Crystal & System & Theory & Result \\
\hline
gaseous InF3(py) & py: pyridine & PBE0-D3(BJ) & closest In-F separation between the central atom and its ligands 1.947 Å; longest In-F bond length, centre to ligand 1.957 Å; In-N bond length (central atom to ligand) 2.232 Å; central In atomic charge from intrinsic atomic orbitals 1.59 e; Bader partial charge on the In centre 2.05 e \\
gaseous InF2(OH) & name: difluoro(hydroxo)indium & ωB97X-D3(BJ) & shortest In–F bond length (central atom to ligand) 1.925 Å; maximum centre-to-ligand In–F distance 1.937 Å; In–O separation 1.952 Å; F-In-F bond angle 116 degrees; smallest F–In–O bond angle 121 degrees; largest fluorine–indium–oxygen bond angle 123 degrees \\